high-temperature germanium disulfide, Mn on the Ge site | r²SCAN+rVV10, against HSE06's band edges | depth of Mn's deepest level 1.70 eV | defect's donor level, below the conduction-band bottom 2.82 eV | defect's acceptor level, above the valence-band top 1.77 eV